Formula, Case, Theory, Remark, Result
H adsorbed on Ir(111), "9 H adatoms per cell (15.5 nm⁻²), the most weakly bound one in its preferred site while the rest remain adsorbed", rev-vdW-DF2, -, height of H above the clean surface's top atoms 1.62 Å; distance from H to the nearest Ir 1.60 Å; distance from H to the nearest other H of the layer 2.42 Å; Bader charge of H -0.03 e
subsurface interstitial H under the Cu(111) surface, "the most weakly bound atom of an adsorbed layer of 15.8 H atoms/nm² (8 per cell), with the others left on the surface, most stable site 2.15 to 4.3 Å deep", rev-vdW-DF2, -, height of H above the clean surface's top atoms -2.96 Å; distance from H to the nearest Cu 1.79 Å; distance from H to the nearest other H of the layer 4.23 Å; Bader charge of H -0.22 e
H adsorbed on Rh(111), "1.8 hydrogen atoms per square nanometre, energetically most favourable site", rev-vdW-DF2, -, height of H above the clean surface's top atoms 1.00 Å; distance from H to the nearest Rh 1.86 Å; Bader charge of H -0.15 e
Al/Rh-terminated RhAl(110) with H in a subsurface interstitial position, "1.3 H nm⁻², minimum-energy subsurface site no deeper than 2.15 Å", rev-vdW-DF2, -, height of H above the clean surface's top atoms -0.58 Å; distance from H to the nearest Rh 1.71 Å; distance from H to the nearest Al 1.90 Å; Bader charge of H -0.47 e
H in place of one Si atom 6.1 Å below the Si-terminated CoSi2(111) surface, "H sits at the side of the vacancy, whose formation is included", rev-vdW-DF2, -, height of H above the clean surface's top atoms -5.52 Å; displacement of H from the lattice site 1.08 Å; distance from H to the nearest Si 1.72 Å; distance from H to the nearest Co 1.75 Å; Bader charge of H -0.36 e; largest displacement of a host atom 0.24 Å
atomic H on the Ru/Si-terminated CsCl-type RuSi(110) surface, "7 H adatoms per cell (9.6 nm⁻²), the most weakly bound one in its preferred site while the rest remain adsorbed", rev-vdW-DF2, -, height of H above the clean surface's top atoms 1.52 Å; distance from H to the nearest Ru 1.64 Å; distance from H to the nearest other H of the layer 2.93 Å; Bader charge of H -0.13 e
atomic H on the Si-terminated C54-TiSi2(111) surface, "axes a < b < c, the most weakly bound atom of an adsorbed layer of 10.3 H atoms/nm² (7 per cell), with the others left on the surface, most stable site", rev-vdW-DF2, "the clean surface is partly reconstructed; the layer reconstructs the surface, and other reconstructions may be lower", height of H above the clean surface's top atoms -0.36 Å; distance from H to the nearest Si 1.85 Å; distance from H to the nearest Ti 1.90 Å; distance from H to the nearest H 1.95 Å; distance from H to the nearest other H of the layer 1.95 Å; Bader charge of H -0.52 e
H in place of one Sc atom 2.6 Å below the Al/Sc-terminated Al3Sc(111) surface, "H sits at the side of the vacancy, whose formation is included", rev-vdW-DF2, "metastable, as the impurity lies lower away from the site", height of H above the clean surface's top atoms -1.65 Å; displacement of H from the lattice site 2.03 Å; distance from H to the nearest Al 1.88 Å; distance from H to the nearest Sc 2.00 Å; Bader charge of H -0.93 e; largest displacement of a host atom 0.10 Å
Sc-terminated ScSi(010) with H at the transition state for inward diffusion, "axes c < a < b, 1.7 H atoms/nm², between its most stable site up to 2.15 Å deep and that 2.15 to 4.3 Å deep", rev-vdW-DF2, "run without spin, though it may be magnetic", height of H above the clean surface's top atoms -2.50 Å; distance from H to the nearest Si 1.65 Å; distance from H to the nearest Sc 1.95 Å; Bader charge of H -0.77 e
adatom of hydrogen on the Al3Ta(110) surface terminated by aluminum atoms, "1.4 hydrogen atoms per square nanometre, energetically most favourable site", rev-vdW-DF2, -, height of H above the clean surface's top atoms 1.20 Å; distance from H to the nearest Al 1.81 Å; Bader charge of H -0.83 e
Co/Si-terminated CoSi(100) with H in a subsurface interstitial position, "8 H* per cell, areal density 10.3 nm⁻², weakest-binding one moved to its minimum-energy site in the first 2.15 Å under the surface, other H* staying adsorbed", rev-vdW-DF2, "metastable, as a structure with two adatoms bonded lies lower", height of H above the clean surface's top atoms -1.24 Å; distance from H to the nearest Co 1.60 Å; distance from H to the nearest other H of the layer 2.68 Å; Bader charge of H -0.23 e
the transition state for diffusion of H into the Si-terminated tetragonal MoSi2(112) surface, "the most weakly bound atom of an adsorbed layer of 9.7 H atoms/nm² (8 per cell), with the others left on the surface, between its most stable site on the surface and that up to 2.15 Å deep", rev-vdW-DF2, -, height of H above the clean surface's top atoms -1.74 Å; distance from H to the nearest Si 1.64 Å; distance from H to the nearest Mo 1.74 Å; distance from H to the nearest other H of the layer 3.87 Å; Bader charge of H -0.64 e